With DFT-PBE, we obtain for BiO6Sc2Ti (space group R32, #155) (at p = 6 GPa) a volume of 12.3 Å³/atom.